Task: estimate the PET-OMat-S (machine-learned potential) result for ordered GaP$_{0.5}$As$_{0.5}$ (space group Pmn2$_1$) (+2% biaxial strain in the (001) plane, other dimensions held).
Answer: strain-induced change in total energy 8.057 meV atom⁻¹ and ⟨σ$_∥$⟩ (tension positive) 2.777 GPa

Q: What does HSE06 hybrid DFT give for a 2D sheet of HfSnSSe$_3$ (remark: doubtful: the run may have ended in a false, metastable or unconverged electronic or spin state)?
A: The work function is 6.27 eV.